Computed values

* GaLi2PTe, (110)-oriented film, thickness: approx. 10 Å, indexing: ordered cell, substitution: Na for outermost Li: revPBE (remark: doubtful) density of states within about 0.2 eV of the Fermi level 0.128 states/eV per atom
* NaSbSeTe (#31), Vac_Na^{0}, supercell size: 32 atoms, reference: pure elements: PBE+D3(BJ) defect formation energy 2.87 eV
* Hf3S5Se (#146), atomically thin sheet, 2-layer: PET-OMat-S+D3(BJ) (machine-learned potential) cleavage energy 0.42 J/m2
* MoWAl (#107), (1 0 0) facet, thickness t = 6.5 Å: optB88-vdW work function 3.78 eV